1. In7P6As in R3m: PBEsol V/N 25.8 Å3/atom